rev-vdW-DF2 on r²SCAN+rVV10 geometries gives the reaction Si-N + H2 → Si-H + H-N of one molecule with one Si-N bond in amorphous-phase Hf$_{2}$Si$_{2}$O$_{5}$N$_{2}$ (cleavage of one 1.71 Å bond selected for a low-lying TS, attacked Si coordinated to 2 O and 2 N, departing N to 1 Si and 3 Hf at 84°, 123° and 134° relative to the cleaved bond) (remark: not checked against measurements; a learned potential made the glass; the search is unsure in glasses with a metal) a reactant complex energy with respect to the isolated molecule and the empty glass of 0.14 eV.

DD-r²SCAN gives a zinc divacancy ($\mathrm{V_{Zn}}$–$\mathrm{V_{Zn}}$) in ZnTe (charge-state-specific ground-state geometry) (remark: the pair may not be bound; not checked against measurements) an ε(3-/4-) − E$_{v}$ of 1.84 eV, a pressure coefficient of the (-3/-4) charge transition level with respect to the valence band edge of 15 meV/GPa and a d(E$_{C}$ − E$_{T}$)/dp, -3/-4 level of 90 meV/GPa.

r²SCAN on HSE06 geometries predicts that Sc on Hf's site in monoclinic HfO2 (P21/c) (charge +1, spin 1, about C1 symmetry, nucleus: O with 3 Hf at 2.04 to 2.21 Å, 2.64 Å from the atom with the most spin) (remark: a lower, rearranged state exists; in a test radical the isotropic part was over 25% off the all-electron value) has an isotropic ¹⁷O HFCC of -9.91 MHz and a ¹⁷O anisotropic HFCC A$_{aniso}$ (A∥ = A$_{iso}$ + 2A_aniso) of -7.57 MHz.

r²SCAN+rVV10 predicts that a superlattice of alternating (001) layers of anatase TiO$_{2}$ and GeO$_{2}$ (period: 2 + 1 cation planes, stress: zero, space group: C2/c) (remark: not checked against measurements) has a fractional contribution of oxygen to the valence band edge of 0.94, a fractional contribution of titanium to the valence band edge of 0.06 and a Ti contribution to the conduction band minimum of 0.98.

r²SCAN on r²SCAN+rVV10 geometries predicts that an N atom (in C3H9NOZr; bonded to 2 C and Zr) of the adsorbed product of the step (O)2Zr(NEtMe)2* + H2O → (O)2Zr(NEtMe)(OH)* + HNEtMe (earlier: Zr(NEtMe)4 binds at O-H and loses NEtMe as HNEtMe, then the grafted group loses NEtMe as HNEtMe to another O-H) on hydroxyl-covered monoclinic ZrO$_{2}$($\bar{1}$11) with a bridging OH density of 4.5 × 10¹⁴ cm⁻² (0.75 nm⁻² coverage) (remark: the product may have lower forms) has a ground-state Bader charge of N of -1.30 e, a QTAIM charge of N in the presence of the core hole, including the hole's charge of -1.21 e and a screening electrons gained by the adsorbate with the core hole (Bader count, which overstates charge transfer) of 0.24.

DFT-r2SCAN predicts that zinc blende Al0.67Sc0.33N with Zn on 2.08% of the cation sites and Hf on 2.08% of the cation sites (stress-free, one quasi-random Al30Sc16HfZnN48 cell) (remark: not checked against measurements) has a ΔE vs. wurtzite (B4) of 112.1 meV per formula unit.

DFT (LDA) gives HfO$_{2}$:Sr (Pca2₁, 3.12% cation-site substitution, 1.56% of O sites vacant for charge balance) (on a (001) polar-phase template at +2% epitaxial strain, in its own energetically favored orientation, one Hf$_{31}$SrO$_{63}$ quasirandom configuration) (remark: not checked against measurements) a smallest of the three pseudocubic lattice parameters of 4.921 Å, a pseudocubic lattice parameter b$_{pc}$, with a$_{pc}$ ≤ b$_{pc}$ ≤ c$_{pc}$ of 5.082 Å and a longest edge of the pseudocubic cell of 5.297 Å.

r²SCAN+rVV10 with PBEsol's Born charges and ε∞ gives a perovskite BaZrO$_{3}$ supercell of 8 formula units with 1 Ba replaced by La and another 1 by Na (lowest-energy ordering found, zero-stress cell, space group P$\bar{4}$m2, pseudocubic lattice parameters a ≤ b ≤ c, single domain at 0 K under fixed strain) (remark: not checked against measurements) a dielectric constant along c between fields of ±1 MV/cm of 62.2, an induced polarization along c at 1 MV/cm of 5.42 μC/cm2 and a dielectric energy density at an applied field of 1 MV/cm in the c direction of 2.73 J/cm³.

r²SCAN+rVV10//rev-vdW-DF2 gives the reaction Hf(N(CH3)2)3(NH)* → Hf(N(CH3)2)3N* + H* on Hf/N-terminated HfN(100) (remark: this method puts whole depositions too far uphill) a reaction energy with each species adsorbed separately of 0.02 eV.

DD-r²SCAN + one-dimensional multiphonon theory with HSE06 coupling gives a Ti vacancy ($\mathrm{V_{Ti}}$) in antiferrodistortive SrTiO$_{3}$ (total spin moment of 1 μB in the -1 charge state and 0 μB in the -2 charge state, with a metastable structure in the -2 charge state) (remark: one charge is never the lowest (negative U); depends on the cell's size; may include a distortion of the host itself; other routes probably dominate; such values missed their lab check badly, and real capture can be far faster) a direct multiphonon electron capture cross-section at 300 K, charge state -1 of 8.7e-17 cm².

HISS gives an H interstitial near where Al$_{2}$O$_{3}$ meets the (0001) face of Al$_{0.25}$Ga$_{0.75}$N (at 4.8 Å from interface 1 into amorphous Al$_{2}$O$_{3}$ (Al$_{0.25}$Ga$_{0.75}$N (0001), Ga face, against Al$_{2}$O$_{3}$), q = +1: bonded to 1 O, q = -1: bonded to 1 Al, E$_{F}$ at the VBM of Al$_{0.25}$Ga$_{0.75}$N, relative to the isolated H$_{2}$ molecule) (remark: one site in one model; the H stays a proton, with its electrons on the stack's own atoms; not checked against measurements) a formation energy, charge state 0 of 2.01 eV.

r²SCAN on HSE06 geometries predicts that Ti replacing Hf next to a Si-on-Hf antisite defect ($\mathrm{Ti_{Hf}}$–$\mathrm{Si_{Hf}}$) in zircon-type HfSiO$_{4}$ (charge +1, spin 1/2, about C1 symmetry, nucleus: Hf with 8 O at 2.07 to 2.48 Å, 2.16 Å from the atom with the most spin) (remark: the isotropic part lacks core polarization) has an isotropic component of the ¹⁷⁷Hf hyperfine tensor of -15.2 MHz and a dipolar ¹⁷⁷Hf hyperfine coupling constant T (A∥ = a$_{iso}$ + 2T) of -0.52 MHz.

HSE06 on r²SCAN geometries predicts that an O atom (bonded to 2 Ga and 1 Zn; 3.89 Å from the defect) at interstitial H (charge -1; as H on metal; nearest metals Ga at 1.6 Å, Zn at 2.3 Å, Zn at 2.4 Å, Ga at 2.7 Å and Zn at 3.1 Å) in amorphous multicomponent oxide with In, Ga and Zn cations in a mole ratio of 1:3:2 (remark: such values missed their lab check; a learned potential made the glass; usually not the lowest form at this charge) has a C_Q (e²qQ/h) of ¹⁷O of 4.75 MHz.

HISS predicts that an interstitial H atom next to Si replacing Zn ($\mathrm{H_{i}}$–$\mathrm{Si_{Zn}}$) in ZnO (M$_{tot}$ = 1 μ_B at q = +2, M$_{tot}$ = 0 μ_B at q = +1) (remark: one charge is never the lowest (negative U); the pair isn't bound at some charges; this method missed its lab check) has an ε(2+/+) − E$_{v}$ of 1.65 eV and an E$_{c}$ − ε(2+/+) of 1.82 eV.

RPBE//rev-vdW-DF2 gives the elementary step SiHCl$_{3}$* → SiHCl$_{2}$* + Cl* on NiSi(111) (Ni/Si termination, PF$_{3}$ precoverage 2.6 nm⁻²) (slab cell with a surface area of 1.16 nm²) (remark: the layer rearranges into a higher form than its reference, and a lower one may exist; the saddle is mainly another motion than the bond's breaking) a reverse reaction barrier with respect to separately adsorbed products of 1.92 eV and a transition-state energy referenced to the vapor-phase reactant of 1.62 eV.

rev-vdW-DF2 predicts that the band of the Hf-O stretch of O bonded to Ge and Hf (mixed with the skeletal bend at Ge bonded to four O; one mode per cell) at the reacting site after the step Ge-O-H* + Hf(NMe2)4 → Ge-O-Hf(NMe2)3* + HNMe2 (earlier: GeCl4 binds at O-H and loses Cl as HCl, then H2O replaces the grafted group's Cl with OH, releasing HCl (three times)) on α-cristobalite SiO2(101) with 4.9 single silanols per nm² (1.6 nm² cell) (remark: the product may have lower forms) has a mean length of the bonds involved in the stretch of 2.049 Å.

DFT-r2SCAN predicts that Hf$_{0.5}$Zr$_{0.5}$O$_{2}$:Sr (Pca2₁, 3.12% cation-site substitution, 1.56% of O sites vacant for charge balance) (on a (001) polar-phase template at -2% epitaxial strain, in its own energetically favored orientation, one Zr$_{16}$Hf$_{15}$SrO$_{63}$ quasirandom configuration) (remark: not checked against measurements) has an energy relative to the polar orthorhombic Pca2_1 film of -22.9 meV per formula unit.

r²SCAN ΔSCF on HSE06 geometries predicts that an O atom (bonded to 1 H at 0.97 Å and 3 Zr at 2.18 to 2.31 Å; bonded to the added H; 4.0 Å into the amorphous ZrO2 from the interface) at interstitial H (charge +1; 4.1 Å into the amorphous ZrO2 from the interface) in a stack of amorphous ZrO2 on amorphous Al2O3 (remark: atoms' shifts narrowly missed their lab check; one small model of the interface) has an O 1s chemical shift from the average binding energy in the bulk-like region of the amorphous ZrO$_{2}$ in the absence of the defect of 2.09 eV.

r²SCAN+rVV10 gives the band of the skeletal bend at C bonded to two C and O (mixed with the rock of CH3 bonded to C; C-C stretch of CH bonded to two C; the highest in wavenumber of 4 such; 2 modes per cell) at the reacting site after the step Si-H* + Ir(acac)3 → Si-Ir(acac)2* + Hacac on H-passivated Si(100)-2×1 surface made up of H–Si–Si–H dimers (1.2 nm² per periodic cell) (remark: the product may have lower forms) a fraction of the band's vibrational character from the assigned motion of 44 %.

B2GP-PLYP-D3(BJ)//ωB97X-D3(BJ) predicts that the gas-phase dissociative ionization e⁻ + Te(NHMe)(NEtMe) → Te(NEtMe) + NHMe⁺ (rearranged) + 2 e⁻ (remark: not checked against measurements) has a thermodynamic threshold energy at 0 K of 7.90 eV.

DFT-PBEsol gives the band of the bend of OH bonded to Ga and In (the highest in wavenumber of 4 such; one mode per cell) at the reacting site before the step O-H* + WF6 → O-WF5* + HF on amorphous InGaZnO4 with 6.9 OH per nm² (1.2 nm² cell) (remark: not checked against measurements; one small patch, and a learned potential made the glass) an infrared intensity per cell for polarization perpendicular to the surface of 5.7 km/mol.

DFT-r2SCAN predicts that an additional H atom in a-TaC (one cell, deepest site, neighbors: Ta (1.93 Å), Ta (2.00 Å), Ta (2.05 Å), ZPE excluded) (remark: not checked against measurements; a learned potential made the glass) has a solution energy per atom at the energetically most favourable site, relative to H$_{2}$(g) of -0.39 eV.

r²SCAN ΔSCF on r²SCAN+rVV10 geometries predicts that a C atom (in C2H5Zn; bonded to 2 H, C and Zn) of the adsorbed product of the step O-H* + ZnEt2 → O-ZnEt* + C2H6 on β-Si$_{3}$N$_{4}$ (0001) with surface densities of 6.0 nm⁻² for OH and 6.0 nm⁻² for NH (0.67 nm⁻² coverage) (remark: its lab check passed, but had no case like this; the surface is metastable, as it has a lower form; the product may have lower forms) has a C 1s core-level binding energy (CLBE, from the surface's pre-adsorption vacuum level, aligned to one measured peak) of 289.66 eV.

RPBE on r²SCAN geometries predicts that the recoil ejection of O from the surface of bare bixbyite In2O3(111) (O recoil at polar 25° from the outward normal, random open azimuth, O outermost with 3 bonds to surface In atoms, 1.78 nm² slab cell, 0 K) (remark: not checked against measurements; not converged with the k-mesh) has an energy cost of removing a neutral oxygen atom with all atomic positions fixed of 5.28 eV.

transition-state theory on ωB97M-V//r²SCAN+rVV10 predicts that the ligand transfer F* + SiHCl(CH3)2 → H* + SiFCl(CH3)2, which hands H to a top Al atom (originally bonded to 2 O and 2 F) on fluorinated (0001)-oriented alpha-phase Al$_{2}$O$_{3}$, fluorine areal density 10.2×10¹⁴ cm⁻² (1.37 nm² slab cell) (remark: r2SCAN+rVV10 missed its lab check on barriers; the starting site has a lower form) has a base-10 logarithm of the forward rate per unoccupied site in s⁻¹, from the gas at 1 Torr, 150 °C of -3.9, a base-10 logarithm of the forward rate per unoccupied site in s⁻¹, from the gas at 1 Torr, 250 °C of -3.1, a base-10 logarithm of the forward rate per unoccupied site in s⁻¹, from the gas at 1 Torr, 350 °C of -2.6, a log10 of the rate coefficient in s⁻¹ for crossing the activation barrier from the adsorbed state, 150 °C of 2.4, a log10 of the rate coefficient in s⁻¹ for crossing the activation barrier from the adsorbed state, 250 °C of 4.1 and a log10 of the rate coefficient in s⁻¹ for crossing the activation barrier from the adsorbed state, 350 °C of 5.3.

PW6B95-D3(BJ)//ωB97X-D3(BJ) gives the gas-phase reaction Nb(CH$_{3}$)$_{3}$Cl$_{2}$ + N$_{2}$H$_{4}$ → Nb(NH$_{2}$NH)(CH$_{3}$)$_{3}$Cl + HCl (remark: the same calculation in ωB97M-V missed its lab check on activation energies; a lower saddle may exist; a far lower saddle may exist) an enthalpy of activation at 298 K (singlet pathway, from separated reactants) of 32.8 kJ/mol.

DFT-HSE06 predicts that a Si dangling bond with N_3 back-bonding and an added S, near the Si$_{3}$N$_{4}$/GaN interface on the polar faces (1.0 Å inside the a-Si$_{3}$N$_{4}$ layer, measured from interface 2 with the N-face (000$\bar{1}$) of GaN) (remark: one site in one model; the passivant also bonds to other atoms; its rebonding leaves an atom further out short of a bond) has a net spin magnetic moment in charge state +1 of 0.00 μB, a d$_{min}$ of the S atom (bond to Si, q = +1) of 2.125 Å and an IAO-based partial atomic charge on S at total charge +1 of -0.44 e.

r²SCAN molecular dynamics gives the recoil ejection of S from the surface of bare zinc-blende ZnS(110) (outward normal impulse on the sulfur atom, bound to the surface via 4 zinc neighbors and recessed 2.05 Å from the highest atom, recoil energy 10.14 eV, one trajectory in a 1.22 nm² cell at 0 K) a highest force resisting the escape of S from the surface of 4.42 eV/Å, a S rise at F$_{max}$ of 0.80 Å, an outgoing angle θ$_{out}$ measured from the normal as the S gets clear of the surface of 22 °, a lateral KE of the ejected S as it comes clear of 0.14 eV, a slab KE as S clears the surface of 0.79 eV and a maximum slab-atom displacement d$_{max}$ as the S clears the surface of 1.26 Å.

rev-vdW-DF2 gives the band of the antisymmetric Mo-B stretch of B bonded to four Mo (mixed with the antisymmetric stretch of H bonded to B and Mo; one mode per cell) at the reacting site after the step BH3 → BH2* + H* on pristine Mo(110) (1.1 nm² per periodic cell) (remark: such values missed their lab check in r2SCAN+rVV10; the product may have lower forms) a ν̃_harm of 391 cm-1.

r²SCAN with semicore states gives an O atom (bonded to 1 Ga and 2 Zn at 1.83 to 1.96 Å) (the lower in coupling of 2 such) in amorphous Ga-Zn oxide (Ga:Zn = 1:2) (defect-free, quenched sample 7) (remark: such values missed their lab check; a learned potential made the glass; the sign means little, as η is near 1) a C_Q (e²qQ/h) of ¹⁷O of -3.77 MHz.

HSE06 on r²SCAN geometries gives I-doped InGaZnO$_{4}$ (R3m, 6.25% of O sites substituted, 3.1×10²¹ cm⁻³) (separate Ga and Zn layers, neutral dopants (periodic supercell), site neighbored by 1 Ga and 3 Zn, pristine r2SCAN lattice, spin-orbit coupling excluded) (remark: not checked against measurements; the structure may be peculiar to so small a cell; its carriers are neither clearly free nor bound; the valence band edge is ill-defined) a calculated mean energy of the I p level in the gap above the valence band edge of 0.15 eV, a calculated I p in-gap band minimum above the valence-band edge of -0.30 eV, a calculated maximum energy of the I p level in the gap above the VBM of 0.38 eV, an in-gap I p-level filling of 100 % and a share on I of the I p level in the gap of 35 %.

HSE06 on r²SCAN+rVV10 geometries predicts that monoclinic (P21/c) HfO2 with Gd on 12.5% of the cation sites and compensating vacancies on 3.12% of the O sites (clamped to the polar phase's (001) plane at +2% biaxial strain, in its own lowest orientation, one quasi-random Hf28Gd4O62 cell) (remark: not checked against measurements; 4f levels left out) has a highest occupied state relative to that of the polar Pca2_1 film (anion alignment) of 0.04 eV and a conduction band minimum relative to that of the polar Pca21 film (aligned at the anions) of -0.01 eV.